Calculated properties

Formula, Symmetry, System, Method, Remark, Calculated band gap [eV], experiment
HfAgZn₂, Fm3̄m, -, DFT-PBEsol, -, 0.0, -
TiVB₄, Immm, -, DFT (r2SCAN), -, 0.0, -
GaAl₂NP₂, Imm2, -, hybrid DFT (HSE06), -, 1.4, -
rocksalt CdO, -, "(001)-plane biaxial strain: +1.6%, cell clamped out of plane", HISS, doubtful, 1.7, unstrained CdO (Fm-3m): optical gap 2.5 eV (direct)
Li₇TaO₆, R3, "(0001)-plane biaxial strain: +2.4%, cell clamped out of plane", HISS, -, 6.9, -
Ge₄SSeTe₂, R3m, "(0001) biaxial strain, ε = -1%", DFT-PBEsol, -, 0.2, -
L12-ordered Au₃Cu, -, -, WC, -, 0.0, "band gap 0 eV (ordered L1_2, metallic, no gap)"
NaTiFeBiO₆, R3, -, hybrid DFT (HSE06), -, 0.0, -